D0a Ni3Mo, biaxially strained by +1.6% in the (001) plane
functional: HSE06
electronic DOS in a window of about ±0.2 eV centered on the Fermi energy: 0.460 states/eV per atom
energy difference ΔE with respect to the unstrained lattice: 7.514 meV per atom
average in-plane stress (tensile positive): 6.677 GPa

Zn3Rh4P (space group I4/mmm)
functional: optB88-vdW
electronic DOS in a window of about ±0.2 eV centered on the Fermi energy: 0.268 states/eV per atom